First-principles data

When W₂ScLaC₃ in Cm, monoclinic is calculated with r²SCAN, the electrons per atom (filled shells, La 5d) is 2.2, the electrons per atom (filled shells, La 4f) is 0.2, the band centre from the Fermi level (filled shells, La 4f) is -2.19 eV, the electrons per atom (filled shells, Sc 3d) is 1.7, the band centre from the Fermi level (filled shells, Sc 3d) is -2.47 eV and the electrons per atom (filled shells, W 5d) is 4.7.
When Cs₂TiO₈P₂ in P2₁2₁2₁, orthorhombic is calculated with r²SCAN, the electrons per atom (filled shells, Cs 5p) is 6.0, the band centre from the valence band top (filled shells, Cs 5p) is -5.69 eV, the electrons per atom (filled shells, Ti 3d) is 2.1, the band centre from the valence band top (filled shells, Ti 3d) is -2.49 eV, the electrons per atom (filled shells, P 3p) is 1.1 and the band centre from the valence band top (filled shells, P 3p) is -4.92 eV.
We ran r²SCAN on Zn₆CuPt₃ in P2₁/m, monoclinic and found that its electrons per atom (filled shells, Pt 5d) is 9.4, its band centre from the Fermi level (filled shells, Pt 5d) is -3.56 eV, its electrons per atom (filled shells, Cu 3d) is 9.8, its band centre from the Fermi level (filled shells, Cu 3d) is -3.22 eV, its electrons per atom (filled shells, Zn 3d) is 10 and its band centre from the Fermi level (filled shells, Zn 3d) is -7.70 eV.
We ran r²SCAN on ordered Ta₀.₅Nb₁.₅Ru in Cmmm, orthorhombic and found that its electrons per atom (filled shells, Ta 5d) is 4.1, its band centre from the Fermi level (filled shells, Ta 5d) is -2.18 eV, its electrons per atom (filled shells, Nb 4d) is 4.1, its band centre from the Fermi level (filled shells, Nb 4d) is -2.86 eV, its electrons per atom (filled shells, Ru 4d) is 7.2 and its band centre from the Fermi level (filled shells, Ru 4d) is -3.29 eV.
When BiSc6S3 in P21/m is calculated with r²SCAN, the electrons per atom (filled shells, Bi 6s) is 1.7, the band centre from the Fermi level (filled shells, Bi 6s) is -11.44 eV, the electrons per atom (filled shells, Bi 6p) is 3.9, the band centre from the Fermi level (filled shells, Bi 6p) is -3.08 eV, the electrons per atom (filled shells, Sc 3d) is 2.0 and the band centre from the Fermi level (filled shells, Sc 3d) is -2.16 eV.
When CoZrBN in P4/nmm, tetragonal is calculated with r²SCAN, the electrons per atom (filled shells, Zr 4d) is 2.5, the band centre from the Fermi level (filled shells, Zr 4d) is -4.00 eV, the electrons per atom (filled shells, Co 3d) is 7.8, the band centre from the Fermi level (filled shells, Co 3d) is -2.24 eV, the electrons per atom (filled shells, B 2p) is 2.4 and the band centre from the Fermi level (filled shells, B 2p) is -4.77 eV.
When C₂₀H₁₂N₂O₂ in P1̄, triclinic is calculated with r2SCAN+rVV10, the electrons per atom (filled shells, N 2p) is 3.5 and the band centre from the valence band top (filled shells, N 2p) is -6.56 eV.
When Zn₂Au₄CaSr in R3̄m, rhombohedral is calculated with r²SCAN, the electrons per atom (filled shells, Au 5d) is 9.8, the band centre from the Fermi level (filled shells, Au 5d) is -4.83 eV, the electrons per atom (filled shells, Zn 3d) is 10 and the band centre from the Fermi level (filled shells, Zn 3d) is -7.68 eV.
When MgLuKTe₃ in Cmcm, orthorhombic is calculated with r2SCAN+rVV10, the electrons per atom (filled shells, K 3p) is 6.0, the band centre from the valence band top (filled shells, K 3p) is -13.88 eV, the electrons per atom (filled shells, Lu 5d) is 1.9, the electrons per atom (filled shells, Lu 4f) is 14, the band centre from the valence band top (filled shells, Lu 4f) is -4.95 eV and the electrons per atom (filled shells, Te 5s) is 1.8.
When PuRb₂Br₂Cl₄ in C2/m, monoclinic is calculated with r2SCAN+U, the electrons per atom (filled shells, Rb 4p) is 6.0, the band centre from the valence band top (filled shells, Rb 4p) is -9.12 eV, the electrons per atom (filled shells, Pu 6d) is 2.3, the electrons per atom (filled shells, Pu 5f) is 4.9, the band centre from the valence band top (filled shells, Pu 5f) is -1.59 eV and the electrons per atom (filled shells, Br 4p) is 5.4.
We ran r2SCAN+rVV10 on C22H28N2O2S2 in C2 and found that its electrons per atom (filled shells, N 2p) is 3.4, its band centre from the valence band top (filled shells, N 2p) is -3.79 eV, its electrons per atom (filled shells, S 3p) is 3.9 and its band centre from the valence band top (filled shells, S 3p) is -2.93 eV.
When ScCe₂K₃Se₆ in C2/m, monoclinic is calculated with r2SCAN+rVV10, the electrons per atom (filled shells, K 3p) is 6.0, the band centre from the valence band top (filled shells, K 3p) is -14.48 eV, the electrons per atom (filled shells, Ce 5d) is 1.7, the electrons per atom (filled shells, Ce 4f) is 1.2, the band centre from the valence band top (filled shells, Ce 4f) is -0.25 eV and the electrons per atom (filled shells, Sc 3d) is 1.5.
We ran r²SCAN on BiKF₆ in P4₂/mcm, tetragonal and found that its electrons per atom (filled shells, F 2p) is 5.6 and its band centre from the valence band top (filled shells, F 2p) is -0.97 eV.
When Sn₈PdCa₂ in P4/mmm, tetragonal is calculated with r²SCAN, the electrons per atom (filled shells, Pd 4d) is 9.3, the band centre from the Fermi level (filled shells, Pd 4d) is -3.82 eV, the electrons per atom (filled shells, Sn 5s) is 1.6, the band centre from the Fermi level (filled shells, Sn 5s) is -7.01 eV, the electrons per atom (filled shells, Sn 5p) is 2.6 and the band centre from the Fermi level (filled shells, Sn 5p) is -3.13 eV.
When Rb₃Cm(PO₄)₂ in P3̄m1, trigonal is calculated with r²SCAN, the electrons per atom (filled shells, P 3p) is 1.1, the band centre from the valence band top (filled shells, P 3p) is -5.12 eV, the electrons per atom (filled shells, O 2p) is 5.0 and the band centre from the valence band top (filled shells, O 2p) is -2.86 eV.
We ran r²SCAN on Cu2TeS in R3m and found that its electrons per atom (filled shells, Cu 3d) is 9.6, its band centre from the Fermi level (filled shells, Cu 3d) is -2.73 eV, its electrons per atom (filled shells, Te 5s) is 1.9, its band centre from the Fermi level (filled shells, Te 5s) is -11.49 eV, its electrons per atom (filled shells, Te 5p) is 4.4 and its band centre from the Fermi level (filled shells, Te 5p) is -3.02 eV.